Simulation summary

crystal  symmetry  system  method  remark  result  measured
TiCo6Si2Ge4  P-6m2  -  MACE-MPA-0 (machine-learned potential)  -  volume 12.7 Å³/atom  -
AuAg2CuIn12  Pmm2  (100) plane strained biaxially by -1.6%  PBEsol  doubtful  energy relative to the unstrained cell 3.008 meV/atom  -
GaAs  -  (001)-plane biaxial strain: -3%, cell clamped out of plane  AM05  -  calculated band gap 0.45 eV  unstrained GaAs (cubic, F-43m): band gap = 1.42 eV (direct)
W4S3Se5  P3m1  (0001) plane strained biaxially by -1%  PBE+D3(BJ)  -  lattice constant a 3.196 Å; lattice constant c 25.17 Å; density 9.145 g/cm³; mean distance to the nearest neighbour 2.476 Å; shortest distance from Se to its first shell of neighbours 2.520 Å; longest distance from Se to its first shell of neighbours 2.527 Å  -
2H-WSe2  P63/mmc  +2% biaxial strain in the (0001) plane  PBE+D3(BJ)  -  energy relative to the unstrained cell 10.90 meV/atom; mean in-plane stress, positive in tension 4.322 GPa  -
BN  P-6m2  (0001)-plane biaxial strain: +4.5%, cell clamped out of plane  r2SCAN  doubtful  electron effective mass 0.81 m_e  -
GaBiO4  P3121  -  PBE0@PBE  -  calculated band gap 3.10 eV  -
Ga2Al2Se3S  P3m1  at a pressure of 1.5 GPa  LDA  -  volume 22.0 Å³/atom  -